First-principles data

Task: estimate the LDA result for a neutral Se vacancy (site 1 of 3) in Hf2ZrSe6 in P-3m1 (36-atom cell) (remark: doubtful: the moment doesn't fit the electron count, so bands are partly filled on this k-mesh).
Answer: computed occupied-unoccupied gap 0.000 eV

Task: estimate the LDA result for InCu3O2 in P2.
Answer: computed occupied-unoccupied gap 0.022 eV

Task: estimate the PBE result for arsenic on the selenium site (As(Se)) (next to 3 Pt) in Sn₂PtS₄Se₂ in P3m1 (on 1 of 8 sublattice sites) (remark: doubtful: the moment doesn't fit the electron count, so bands are partly filled on this k-mesh).
Answer: computed occupied-unoccupied gap 0.000 eV

Task: estimate the PBEsol result for ordered GaAs₀.₈Sb₀.₂ in Cm.
Answer: computed occupied-unoccupied gap 0.121 eV